Calculated properties

DFT-HSE06 run on monoclinic EuIn4 intermetallic (C2/m), (100) slab, t_film = 11.1 Å finished: D(E) averaged from about 0.2 eV below to about 0.2 eV above E_F = 0.366 states/eV per atom, degree of spin polarisation around E_F = 3.34 %, largest on-site spin moment = 7.003 Bohr magnetons
DFT-HSE06 run on PdZrAs2 (P4/nmm), (100) surface, 13.5 Å film finished: D(E) averaged from about 0.2 eV below to about 0.2 eV above E_F = 0.397 states/eV per atom
r2SCAN+SOC run on tetragonal TiVW intermetallic (P4/nmm), (100) slab, t_film = 9.3 Å finished: D(E) averaged from about 0.2 eV below to about 0.2 eV above E_F = 1.089 states/eV per atom
DFT-PBEsol run on tetragonal Ir8Pt intermetallic (I4/mmm), (100) slab, t_film = 16.3 Å finished: D(E) averaged from about 0.2 eV below to about 0.2 eV above E_F = 1.177 states/eV per atom
DFT-PBEsol run on ZrAu2Ga (Fm-3m), (110) surface, 9.3 Å film finished: D(E) averaged from about 0.2 eV below to about 0.2 eV above E_F = 0.676 states/eV per atom
DFT-HSE06 run on rhombohedral hafnium titanium niobium nitride Hf2TiNbN4 (R3m), (11-20) slab, t_film = 6.2 Å finished: D(E) averaged from about 0.2 eV below to about 0.2 eV above E_F = 0.268 states/eV per atom
HISS run on tetragonal Hf2NbGa intermetallic (P4/mmm), (110) slab, t_film = 4.9 Å finished: D(E) averaged from about 0.2 eV below to about 0.2 eV above E_F = 0.892 states/eV per atom
DFT-r2SCAN run on rhombohedral Sc4Pd2AuIn intermetallic (R-3m), (11-20) slab, t_film = 4.7 Å finished: D(E) averaged from about 0.2 eV below to about 0.2 eV above E_F = 0.848 states/eV per atom